Calculated properties

formula; symmetry; method; remark; CBM effective mass [m0]
C₃H₅ClN₂S; P2₁/c; r²SCAN+rVV10; doubtful; 4.69